First-principles data

Task: estimate the r2SCAN result for MoGa (P4/nmm, no. 129).
Answer: resistivity times mean free path along worst axis 25.7 ×10⁻¹⁶ Ω m²

Task: estimate the r2SCAN result for Y₆CoS₄ (Cmcm, no. 63).
Answer: density 4.81 g/cm³

Q: What does r2SCAN give for C-type plutonium sesquioxide?
A: The nearest neighbours (Pu–O) is 2.31 Å.

Q: What does r2SCAN give for La2Ni3AuSi4 (P-4m2)?
A: The field gradient Vzz (La) is 3.95 ×10²¹ V/m², the field gradient's asymmetry (La) is 0.22, the quadrupole coupling size (La) is 19.7 MHz and the highest NQR line (La) is 4.19 MHz.

Task: estimate the r2SCAN result for Y8MgAg2 (C2/m).
Answer: electrons per atom (filled shells, Y 4d) 2.1, band centre from the Fermi level (filled shells, Y 4d) -1.01 eV, electrons per atom (filled shells, Ag 4d) 9.7 and band centre from the Fermi level (filled shells, Ag 4d) -5.20 eV

Q: What does HSE06 give for Ba7Ga(BO3)6 (R-3)?
A: The theoretical gap of one spin is 6.22 eV.

Task: estimate the r2SCAN result for HfTi₄Ta₃N₈ (R3̄m, no. 166).
Answer: energy of formation -1.6 eV/atom

Task: estimate the r2SCAN result for SrZn2GaSn (I4mm).
Answer: nearest neighbours (Zn–Ga) 2.58 Å, nearest neighbours (Ga–Sn) 2.72 Å and nearest neighbours (Sr–Ga) 3.39 Å

Q: What does r2SCAN give for CaCu₃Al₂ (Cmcm, no. 63)?
A: The interband ε2 (3 eV) is 11 and the interband ε2 (5 eV) is 5.3.

Q: What does r2SCAN give for K₃Ga₂(PO₄)₃ (Pna2₁, no. 33)?
A: The electron density of states mass is 0.57 m_e, the effective density of conduction states at 300 K is 1.1e+19 per cm³, the distance to the next conduction band is 0.30 eV, the hole density of states mass is 21 m_e, the effective density of valence states at 300 K is 2.5e+21 per cm³ and the distance to the next valence band is 0.00 eV.

Q: What does r2SCAN give for Ta₃Ni₅Sb₅ (C2, no. 5)?
A: The volume is 20 Å³/atom.

Task: estimate the r2SCAN result for AgBi₂PdO₆ (R3, no. 146).
Answer: states at Fermi level with spin-orbit coupling 0.21 per eV per atom

Q: What does r2SCAN give for Li₈Sm₇Ge₁₀ (Cmmm, no. 65)?
A: The elastic constant (C11) is 108 GPa, the elastic constant (C12) is 26.8 GPa, the elastic constant (C13) is 46.2 GPa, the elastic constant (C22) is 157 GPa, the elastic constant (C23) is 25.3 GPa and the elastic constant (C33) is 140 GPa.

Task: estimate the r2SCAN result for CsNi(SCN)₃ (P2₁/c, no. 14).
Answer: shear modulus 7.5 GPa, Young's modulus 19.5 GPa, Poisson ratio 0.30, density 2.60 g/cm³, hydrostatic bulk modulus 14.9 GPa and universal anisotropy index 2.4

Task: estimate the r2SCAN result for Sc3Co8Ga (R3m) (remark: elastically unstable).
Answer: density 6.99 g/cm³

Task: estimate the r2SCAN+U result for Sr3Fe2NbO9 (P-3m1).
Answer: shear modulus 88.0 GPa, Young's modulus 225 GPa, Poisson ratio 0.28, density 5.55 g/cm³, hydrostatic bulk modulus 169 GPa and universal anisotropy index 0.19

Q: What does r2SCAN+U give for Ba₂YFeO₆ (Fm3̄m, no. 225)?
A: The mean Bader charge (Ba) is 1.57 e, the mean Bader charge (Y) is 2.17 e, the mean Bader charge (Fe) is 2.02 e and the mean Bader charge (O) is -1.22 e.

Q: What does HSE06 give for LiEuVF₆ (C2/c, no. 15)?
A: The sizes of the largest moments within atomic spheres (Eu) is 6.65 μB and the sizes of the largest moments within atomic spheres (V) is 1.66 μB.

Q: What does r2SCAN+rVV10 shifted to the HSE06 gap give for C₈H₁₄CuN₄O₆ (P2₁, no. 4)?
A: The onset of direct absorption at 1 per μm is 4.76 eV, the theoretical onset above band gap is 0.59 eV, the onset of direct absorption at 10 per μm is 5.68 eV, the direct absorption at 589 nm is 0.00 per μm and the efficiency of an ideal solar cell 0.5 μm thick by direct absorption is 0.0 %.

Q: What does HSE06 give for yttrium oxycarbonate (Cmcm, no. 63)?
A: The theoretical band gap is 6.0 eV.

Task: estimate the r2SCAN+U+rVV10 result for CsYCoCl₆ (C2, no. 5).
Answer: effective density of valence states at 300 K 4.2e+20 per cm³, distance to the next valence band of its spin 0.00 eV and distance to the valence top of the other spin 0.07 eV

Q: What does r2SCAN give for FePd2 (I4/mmm)?
A: The electrons per atom (filled shells, Fe 3d) is 6.5, the band centre from the Fermi level (filled shells, Fe 3d) is -3.48 eV, the electrons per atom (filled shells, Pd 4d) is 9.3 and the band centre from the Fermi level (filled shells, Pd 4d) is -3.07 eV.

Task: estimate the r2SCAN result for Mg4AgSn (C2/c).
Answer: reflectance (450 nm) 77 %, reflectance (550 nm) 75 %, reflectance (633 nm) 75 % and reflectance (650 nm) 75 %

Task: estimate the r2SCAN result for AcBeZrN₃ (P2₁/m, no. 11).
Answer: mean Bader basin volume (Be) 1.6 Å³, mean Bader basin volume (Ac) 21.7 Å³, mean Bader basin volume (Zr) 10.9 Å³ and mean Bader basin volume (N) 16.0 Å³